First-principles data

AgScTe$_{2}$ in P$\bar{4}$2$_{1}$m, tetragonal, V$_{\mathrm{Ag}}^{×}$ defect, 32-atom cell, from the pure elements
functional: r²SCAN+D3(BJ)
E$_{f}$: 0.56 eV

V$_{3}$Ta$_{2}$HfC$_{6}$ in P4mm, tetragonal, Vac$_{\mathrm{Ta}}^{×}$ defect (site 1 of 2), 48-atom cell, from the pure elements
functional: GGA-PBEsol
E$_{f}$: 5.08 eV

MoN (molybdenum mononitride) in Pm$\bar{3}$m, cubic, B$_{\mathrm{i}}^{×}$ defect, 24-atom cell, Mo-rich
functional: r²SCAN+SOC
E$_{f}$: -0.25 eV

ordered AlAs$_{0.5}$Sb$_{0.5}$ in Pm, monoclinic, Al$_{\mathrm{i}}^{×}$ defect, 24-atom cell, from the pure elements
functional: GGA-PBEsol
E$_{f}$: 2.15 eV

Sn4GeSi3 in R3m, neutral Si vacancy (next to 3 Ge and 1 Si), 32-atom cell, from the pure elements
functional: MACE-MPA-0 (machine-learned potential)
E$_{f}$: 1.58 eV

Al$_{3}$CuZr$_{3}$Ge$_{2}$ in P$\bar{6}$2m, hexagonal, V$_{\mathrm{Al}}^{×}$ defect, 27-atom cell, from the pure elements
functional: rev-vdW-DF2
remark: doubtful: it includes the strain energy of another functional's geometry
E$_{f}$: 1.80 eV

Sn$_{2}$InMg$_{9}$ in P4/mmm, tetragonal, In$_{\mathrm{Sn}}^{×}$ defect, 24-atom cell, from the pure elements
functional: r²SCAN+SOC
remark: doubtful: it includes the strain energy of another functional's geometry
E$_{f}$: 0.14 eV

Ti3Mo2Ni in P4/mmm, neutral Mo vacancy, 24-atom cell, from the pure elements
functional: r²SCAN+rVV10
E$_{f}$: 2.02 eV

Ti$_{8}$N$_{4}$O in P$\bar{4}$m2, tetragonal, V$_{\mathrm{Ti}}^{×}$ defect (next to 3 N), 26-atom cell, from the pure elements
functional: PET-OMat-S (machine-learned potential)
E$_{f}$: 2.86 eV

AgPd$_{2}$S$_{3}$ in P$\bar{3}$m1, trigonal, V$_{\mathrm{Pd}}^{×}$ defect (6-fold site), 36-atom cell, from the pure elements
functional: GGA-PBEsol
E$_{f}$: 2.59 eV

monoclinic lithium hexafluorovanadate(III), Vac$_{\mathrm{F}}^{×}$ defect (site 1 of 9), 60-atom cell, from the pure elements
functional: r²SCAN+rVV10
E$_{f}$: 5.52 eV

Pb$_{4}$S$_{2}$SeTe in C2, monoclinic, Pb$_{\mathrm{Te}}^{×}$ defect, 32-atom cell, from the pure elements
functional: r²SCAN+rVV10
E$_{f}$: 2.45 eV

InSc$_{4}$YN$_{6}$ in P$\bar{3}$m1, trigonal, V$_{\mathrm{Sc}}^{×}$ defect (site 2 of 2), 36-atom cell, from the pure elements
functional: r²SCAN+D3(BJ)-ATM
E$_{f}$: 10.52 eV

Rh$_{5}$W$_{3}$ in Amm2, orthorhombic, V$_{\mathrm{W}}^{×}$ defect (site 3 of 3), 32-atom cell, Rh-rich
functional: mBEEF
remark: doubtful: it includes the strain energy of another functional's geometry
E$_{f}$: 1.78 eV

ZrTiN2 in P-3m1, neutral Zr-on-Ti antisite (site 2 of 2), 48-atom cell, from the pure elements
functional: MACE-MPA-0 (machine-learned potential)
E$_{f}$: 0.26 eV

CaMnF6 in R-3, neutral Mn-on-Ca antisite, 32-atom cell, from the pure elements
functional: HSE
remark: doubtful: it includes the strain energy of another functional's geometry
E$_{f}$: 3.87 eV

Al$_{2}$FeMn in Fm$\bar{3}$m, cubic, Fe$_{\mathrm{Al}}^{×}$ defect, 32-atom cell, from the pure elements
functional: r²SCAN+rVV10
E$_{f}$: -0.05 eV

SnHgSr in Cmc2$_{1}$, orthorhombic, C$_{\mathrm{i}}^{×}$ defect, 24-atom cell, from the pure elements
functional: HSE
remark: doubtful: it includes the strain energy of another functional's geometry
E$_{f}$: 4.07 eV

Ag$_{3}$Ni$_{2}$PtO$_{6}$ in C2/m, monoclinic, Ni$_{\mathrm{Ag}}^{×}$ defect (site 1 of 2), 36-atom cell, from the pure elements
functional: r²SCAN+rVV10
remark: doubtful: it includes the strain energy of another functional's geometry
E$_{f}$: 0.21 eV

Y8Si3Te3Se in R-3m, neutral Si vacancy, 30-atom cell, from the pure elements
functional: SevenNet-0 (machine-learned potential)
E$_{f}$: 2.48 eV

Al$_{4}$Co$_{2}$Mn in R$\bar{3}$m, rhombohedral, Al$_{\mathrm{i}}^{×}$ defect, 42-atom cell, from the pure elements
functional: r²SCAN
E$_{f}$: 0.64 eV

Cr$_{2}$CaB$_{6}$ in Immm, orthorhombic, Ca$_{\mathrm{Cr}}^{×}$ defect, 27-atom cell, from the pure elements
functional: GGA-PBEsol
E$_{f}$: 5.36 eV

ZnCd$_{6}$MgS$_{8}$ in P$\bar{4}$2m, tetragonal, Mg$_{\mathrm{Cd}}^{×}$ defect (site 1 of 3), 32-atom cell, from the pure elements
functional: HSE
remark: doubtful: it includes the strain energy of another functional's geometry
E$_{f}$: -1.59 eV

CrMoV2 in #123, neutral vanadium antisite on the Mo site, 32-atom supercell, elemental reference states
functional: N12
remark: doubtful: it includes the strain energy of another functional's geometry
E$_{f}$: 0.07 eV

MnRbAs in P4/nmm, tetragonal, As$_{\mathrm{Mn}}^{×}$ defect, 24-atom cell, from the pure elements
functional: SevenNet-l3i5 (machine-learned potential)
E$_{f}$: 0.71 eV

Zn$_{6}$S$_{2}$SeTe$_{3}$ in Cm, monoclinic, Se$_{\mathrm{Te}}^{×}$ defect (site 2 of 3), 36-atom cell, from the pure elements
functional: GGA-PBEsol
E$_{f}$: -0.58 eV

Mg3Hf2TiN6 in C2/m, neutral Mg-on-Hf antisite, 36-atom cell, from the pure elements
functional: r²SCAN+rVV10+SOC
remark: doubtful: it includes the strain energy of another functional's geometry
E$_{f}$: 5.19 eV

PtHfTe$_{4}$ in P$\bar{3}$m1, trigonal, Hf$_{\mathrm{Te}}^{×}$ defect (next to 3 Hf), 24-atom cell, from the pure elements
functional: r²SCAN+rVV10
E$_{f}$: 4.21 eV

Zn$_{8}$RhSc$_{3}$ in Cm, monoclinic, V$_{\mathrm{Sc}}^{×}$ defect (next to 3 Rh, 1 Sc and 12 Zn), 36-atom cell, from the pure elements
functional: HSE
remark: doubtful: it includes the strain energy of another functional's geometry
E$_{f}$: 3.29 eV

InMgCl$_{3}$ in Pm$\bar{3}$m, cubic, V$_{\mathrm{Cl}}^{×}$ defect, 40-atom cell, from the pure elements
functional: DFT-LDA
remark: doubtful: it includes the strain energy of another functional's geometry
E$_{f}$: 4.34 eV

CuNiCoSi in F$\bar{4}$3m, cubic, Ni$_{\mathrm{Cu}}^{×}$ defect, 32-atom cell, from the pure elements
functional: r²SCAN
E$_{f}$: -0.14 eV

Ba$_{4}$As$_{2}$ClI in P2/m, monoclinic, Cl$_{\mathrm{As}}^{×}$ defect (site 1 of 2), 32-atom cell, from the pure elements
functional: HSE
remark: doubtful: it includes the strain energy of another functional's geometry
E$_{f}$: -0.51 eV